Computed values

* amorphous Si2N2O, reaction Si-O + HBr → Si-Br + H-O of one molecule with one Si-O bond, at one 1.62 Å bond picked for a low transition state, with the attacked Si bonded to 2 O and 2 N, and the leaving O to 2 Si at an angle of 120° to the bond, before the molecule comes: r2SCAN+rVV10 (remark: a learned potential made the glass) Bader charge of the attacked Si 3.16 e, Bader charge of the leaving O -1.63 e
* low-density amorphous form of SiO2, reaction Si-O + HF → Si-F + H-O of one molecule with one Si-O bond, at one 1.63 Å bond picked for a low product, with the attacked Si bonded to 4 O, and the leaving O to 2 Si at an angle of 160° to the bond, before the molecule comes: r2SCAN+rVV10 (remark: the glass is a bond-switching model) Bader charge of the attacked Si 3.26 e, Bader charge of the leaving O -1.64 e
* hydrogenated amorphous silicon carbonitride (SiCN:H) with 39% H (modelled as Si36N22C28H54), reaction Si-C + H2O → Si-OH + H-C of one molecule with one Si-C bond, at one 1.91 Å bond picked for a low transition state, with the attacked Si bonded to 1 N and 3 C, and the leaving C to 4 Si at angles of 99°, 102° and 108° to the bond, in the product: r2SCAN+rVV10 (remark: the glass is a bond-switching model) Bader charge of the attacked Si 2.96 e, Bader charge of the leaving C -2.13 e, Bader charge of the molecule's O -1.53 e, Bader charge of the transferred H 0.06 e
* fluorosilicate glass (SiOF) with 7% F (modelled as Si36F8O68), reaction Si-O + HCl → Si-Cl + H-O of one molecule with one Si-O bond, at one 1.63 Å bond picked for a low transition state, with the attacked Si bonded to 4 O, and the leaving O to 2 Si at an angle of 132° to the bond, in the product: r2SCAN+rVV10 (remark: the glass is a bond-switching model) Bader charge of the attacked Si 3.20 e, Bader charge of the leaving O -1.47 e, Bader charge of the molecule's Cl -0.75 e, Bader charge of the transferred H 0.66 e
* amorphous organosilicate dielectric (SiCOH) containing one -CH3 group per silicon atom (simulated as Si22C22O33H66), reaction Si-O + NH3 → Si-NH2 + H-O of one molecule with one Si-O bond, at the product geometry following scission of a representative 1.62 Å bond in a 150° Si–O–Si linkage, attacked Si originally attached to 3 O and 1 C, leaving-group O to 2 Si: r2SCAN+rVV10 (remark: the glass is a bond-switching model) Bader charge of the attacked Si 3.13 e, Bader charge of the leaving O -1.48 e, Bader charge of the molecule's N -1.63 e, Bader charge of the transferred H 0.66 e
* carbon-doped oxide (SiCOH) with one CH3 for every three Si (amorphous Si30C10O55H30 model), reaction Si-CH3 + NH3 → Si-NH2 + CH4 of one molecule with one Si-CH3 bond, transition state of attack on Si (linked to 3 O, 1 C) with C leaving (linked to 3 H, 1 Si, at 110°/111°/111° to the bond), for one representative linkage of 1.83 Å: r2SCAN+rVV10 (remark: the glass is a bond-switching model) Bader charge of the attacked Si 3.18 e, Bader charge of the leaving C -0.60 e, Bader charge of the molecule's N -1.49 e, Bader charge of the transferred H 0.38 e
* amorphous SiN:H network in which H makes up 20% of the atoms (Si44N62H26 cell), reaction Si-H + H2O → Si-OH + H2 of one molecule with one Si-H bond, at one 1.48 Å bond picked as typical, with the attacked Si bonded to H at 1.48, N at 1.73, N at 1.74 and N at 1.81 Å, and the leaving H to 1 Si, in the product: r2SCAN+rVV10 (remark: the glass is a bond-switching model) Bader charge of the attacked Si 3.11 e, Bader charge of the molecule's O -1.45 e
* glassy Si4O5N2, reaction Si-N + H2O → Si-OH + H-N of one molecule with one Si-N bond, at one 1.73 Å bond picked as typical, with the attacked Si bonded to 2 O and 2 N, and the leaving N to 3 Si at angles of 131° and 131° to the bond, in the product: r2SCAN+rVV10 (remark: a learned potential made the glass; the attacked bond doesn't fully break) Bader charge of the attacked Si 3.22 e, Bader charge of the leaving N -1.99 e, Bader charge of the molecule's O -1.45 e, Bader charge of the transferred H 0.45 e
* hydrogenated amorphous silicon carbonitride (SiCN:H) with 21% H (modelled as Si46N32C26H28), reaction Si-H + HF → Si-F + H2 of one molecule with one Si-H bond, at one 1.47 Å bond picked for a low transition state, with the attacked Si bonded to 1 H, 2 N and 1 C, and the leaving H to 1 Si, before the molecule comes: r2SCAN+rVV10 (remark: the glass is a bond-switching model) Bader charge of the attacked Si 2.86 e, Bader charge of the leaving H -0.67 e
* glassy Al2SiO5, reaction Si-O + HF → Si-F + H-O of one molecule with one Si-O bond, at one 1.58 Å bond picked for a low transition state, with the attacked Si bonded to 4 O, and the leaving O to 1 Si and 1 Al at an angle of 142° to the bond, at the transition state: r2SCAN+rVV10 (remark: a learned potential made the glass; other bonds change too; the highest of 4 saddles; the H passes by way of another atom; the attacked bond doesn't fully break) Bader charge of the attacked Si 3.23 e, Bader charge of the leaving O -1.51 e, Bader charge of the molecule's F -0.88 e, Bader charge of the transferred H 0.69 e
* silicon-rich amorphous SiN:H containing 13 at.% hydrogen (modeled as Si52N56H16), reaction Si-N + H2O → Si-OH + H-N of one molecule with one Si-N bond, at one 1.75 Å bond picked as typical, with the attacked Si bonded to 1 H and 3 N, and the leaving N to 3 Si at angles of 108° and 125° to the bond, at the transition state: r2SCAN+rVV10 (remark: the glass is a bond-switching model; the attacked bond doesn't fully break) Bader charge of the attacked Si 3.04 e, Bader charge of the leaving N -2.18 e, Bader charge of the molecule's O -1.35 e, Bader charge of the transferred H 0.54 e
* a-SiOCN (11 at.% H, Si40O40N18C10H14 supercell), reaction Si-C + NH3 → Si-NH2 + H-C of one molecule with one Si-C bond, at one 1.88 Å bond picked as typical, with the attacked Si bonded to 2 O, 1 N and 1 C, and the leaving C to 2 H and 2 Si at angles of 106°, 106° and 129° to the bond, with the molecule beside it, before it reacts: r2SCAN+rVV10 (remark: the glass is a bond-switching model) Bader charge of the attacked Si 3.10 e, Bader charge of the leaving C -1.47 e, Bader charge of the molecule's N -1.19 e, Bader charge of the transferred H 0.40 e